First-principles data

compound	symmetry	system	method	remark	result
HfSiO$_4$ (amorphous)	-	reaction Hf-O + H2S → Hf-SH + H-O of one molecule with one Hf-O bond, for one 2.09 Å Hf–O bond chosen for its low-energy transition state, attacked Hf coordinated by 6 O, leaving O by 3 Hf, Hf–O–Hf angles 97° and 151° to that bond	r²SCAN+rVV10	a learned potential made the glass	zero-point vibrational energy correction for the pre-reactive complex with respect to the separated molecule and glass 0.10 eV
hydrolysis of the Y-O bond of Y(OH)$_2$(H$_2$O)-OSi(OH)$_3$ under acidic conditions with H$_3$O⁺ in aqueous solution (cluster model of a silicate of Y)	-	explicit solvation by 3 extra waters, 1 molar etchant, hydrolytic mechanism	LC-ωPBE-D3(BJ)/SMD//B3LYP-D4	this method missed its lab check; the change with temperature is unreliable; the metal has fewer neighbors than in many solids, so may react far more easily than its film; the metal may hold too few waters; ωB97M-V's barriers on metals are below measured ones; forms with a further bridge, which can be much lower, were left out	log10 of the per-bond transition state theory rate in s⁻¹ at 80 °C in 1 M etchant 5.9; log10 of the per-bond transition state theory rate in s⁻¹ at 160 °C in 1 M etchant 7.0
clean cobalt (0001) surface	-	reaction BH3 → BH2* + H* (dissociative adsorption), 0.84 nm² supercell	rev-vdW-DF2//r²SCAN+rVV10	not checked against measurements	precursor-state adsorption energy before reaction (negative = bound) -2.28 eV; product energy referenced to the separated reactants -2.20 eV; energy change from the separated reactants to the product, at the best site located -2.23 eV
pristine molybdenum (110) substrate	-	C atom (in C2H6N; bonded to 3 H and N; one of 4 alike) of the adsorbed product of the step Ti(NMe2)3* → Ti(NMe2)2* + NMe2* (earlier: Ti(NMe2)4 dissociates at its bond to NMe2), adsorbate coverage of 0.89 per nm²	PBEsol ΔSCF on r²SCAN+rVV10 geometries	not checked against measurements; the product may have lower forms	core-level C 1s binding-energy shift (relative to C bonded to 3 H and N in gaseous Ti(NMe2)4, a mean over 8 such atoms, after adding the adsorbate-free surface's work function) -0.65 eV
self-trapped holes (a peroxide at charge +2) in amorphous Ga-Zn oxide (Ga:Zn = 1:1)	-	on atoms within a few Å of an O site at the VBM, initially bonded to Ga (1.85 Å), Zn (1.92 Å) and Zn (2.04 Å)	HISS	a learned potential made the glass; not checked against measurements, and a related check on crystals missed; a single hole may be bound too weakly; one site in one model; a lower form of another sort isn't counted	double donor level (+1/+2) below E$_c$ 1.37 eV; donor level (0/+1) below E$_c$ 3.60 eV; double donor level (+1/+2) above E$_v$ 2.70 eV; donor level (0/+1) above E$_v$ 0.47 eV
solid Gd(C10H10F7O2)3(bipy) (C10H10F7O2 has SMILES CC(C)(C)C(=O)C=C([O-])C(F)(F)C(F)(F)C(F)(F)F)	-	hypothetical molecular crystal, P21/c, primitive cell containing 4 f.u., structure prototype: the Dy analog	r²SCAN-D4//rev-vdW-DF2	the same calculation in rev-vdW-DF2 missed its lab check on differences between like compounds	ΔE$_{sub}$ (static, no vibrations) 177.7 kJ/mol; molar enthalpy of sublimation at T = 298 K, taken as the electronic sublimation energy minus 2RT 172.7 kJ/mol; DFT-D4 dispersion term in the electronic sublimation energy 118.6 kJ/mol
AlH3 adsorbed on Al-terminated NiAl(100)	-	-	RPBE//rev-vdW-DF2	the same calculation in rev-vdW-DF2 missed its lab check on binding energies	Gibbs adsorption energy within the harmonic approximation at 200 °C and 10 Pa -1.10 eV; Gibbs adsorption energy within the harmonic approximation at 300 °C and 10 Pa -0.84 eV; Gibbs adsorption energy within the harmonic approximation at 400 °C and 10 Pa -0.58 eV
amorphous In-Ga mixed oxide with a molar In-to-Ga ratio of 3:1	-	O atom (bonded to 1 In and 2 Ga at 1.88 to 2.11 Å), non-defective cell, melt-quench realization 6	r²SCAN with semicore states	such values missed their lab check; a learned potential made the glass	C_Q (e²qQ/h) of ¹⁷O 2.89 MHz
alpha-calcium difluoride	-	Zr incorporated on the Ca sublattice (Zr$_{Ca}$)	r²SCAN	the spin is unsure	μ_Zr in the PAW sphere at defect charge state q = -2 1.10 Bohr magnetons
Y,F-codoped polar orthorhombic HfO$_2$ (Pca2₁) with Y on 3.12% of cation sites and F on 1.56% of anion sites	-	zero stress, one Hf$_{31}$YO$_{63}$F special quasirandom structure (SQS)	HSE	-	mean static dielectric constant at fixed strain 20.6; static dielectric tensor component ε$_{11}$ at fixed strain, with 1 along the long axis a 18.2; ε$_{22}$(0), electronic plus ionic, at fixed strain 22.2; static k value along the polar c axis at fixed strain 21.4
aluminium antimonide (AlSb)	F$\bar{4}$3m, No. 216	C substituting for Sb at an intrinsic stacking fault (ISF) on (111), charge state -1	r²SCAN (VASP)	-	Bader charge on C at the site closest to the fault plane -2.8 e; closest carbon–aluminum contact at the position nearest the plane of the fault 2.045 Å; off-center displacement of C at the site closest to the fault plane 0.01 Å; net atomic charge of C from Bader analysis, far from the fault -2.8 e; shortest nearest-neighbour distance d(C–Al) at a site remote from the fault 2.045 Å; C off-site displacement (far from the fault plane) 0.01 Å
threefold-coordinated Ga atom with one dangling bond and three N neighbours, near the interface between HfO$_2$ and GaN(0001)	-	0.7 Å into the GaN from interface 1, the Ga face, (0001), of GaN against HfO2, total charge 0, reaction: Ga• + H2O → Ga-OH + H	r²SCAN+rVV10	one path at one site in one model; the released atom ends up bonded, not free; a doubtful saddle; no saddle lies above both ends; not checked against measurements	E$_{TS}$ − E(DB⁰) − E(H$_2$O, gas) -0.07 eV